Crystal; Space group; System; Method; Result
Rh5 Ta1; Cmmm; -; DFT (PBEsol); lowest optical phonon at the zone centre (negative if imaginary) 134.5 cm⁻¹
Ba1 Cd1 Sn1; P63/mmc; -; WC; lowest optical phonon at the zone centre (negative if imaginary) -38.43 cm⁻¹
Li2CaSe2; P-3m1; -; DFT (PBEsol); "lowest optical phonon at the zone centre (negative if imaginary) 104.0 cm⁻¹; mean electronic relative permittivity 5.093; long-wavelength refractive index (mean over directions) 2.257; birefringence (extraordinary less ordinary index) -0.012"
1T-PdSe2; P-3m1; [0001]–[1-100] shear strain: +0.75%; HISS; lowest optical phonon at the zone centre (negative if imaginary) 161.2 cm⁻¹